{"compound": "rhombohedral VMoF₆(101̄0)", "space_group": "R3̄, rhombohedral", "system": "7.4 Å thick film", "method": "HISS", "EA [eV]": 5.80}
{"compound": "tetragonal Ba₄Sr₂AlGaO₂", "space_group": "I4/mmm, tetragonal", "method": "HISS", "transverse sound velocity v_t of the polycrystalline aggregate [km/s]": 2.268, "θ_D from the mean sound velocity [K]": 238.9}
{"compound": "rhombohedral GST124", "space_group": "R3̄m, rhombohedral", "method": "PET-OMat-S (machine-learned potential)", "ΔE_f [eV atom⁻¹]": 0.01, "experimental value": "formation enthalpy = -0.1172 eV/atom (layered tetradymite-like, 298 K, silver-saturated, extrapolated from 455-505 K, EMF of galvanic cells)"}
{"compound": "triclinic ferric arsenate", "space_group": "P1̄, triclinic", "system": "neutral interstitial Li (Liᵢ), 36-atom supercell", "method": "r2SCAN meta-GGA", "remark": "doubtful: two programs disagree under PBEsol", "theoretical widest DOS gap near the Fermi level E_F [eV]": 1.926}
{"compound": "monoclinic AgBS₂(001)", "space_group": "C2/c, monoclinic", "system": "4.6 Å thick film", "method": "DFT-LDA", "remark": "doubtful: it includes the strain energy of another functional's geometry", "surface energy [J/m^2]": 0.51}
{"compound": "CaLaZnIn", "space_group": "F-43m", "system": "(110) surface, 8.0 Å film", "method": "DFT-LDA", "remark": "doubtful", "electronic DOS in a window of about ±0.2 eV centered on the Fermi energy [states/eV per atom]": 0.667}
{"compound": "orthorhombic V₃Mo", "space_group": "Cmcm, orthorhombic", "method": "DFT-LDA", "theoretical energy band gap [eV]": 0.00}
{"compound": "Sc6Zn5Sn", "system": "(010) film, about 7 Å thick ({110} on the underlying cubic axes), with Zr for the outermost Sc", "method": "HSE06 hybrid DFT", "workfunction [eV]": 3.91}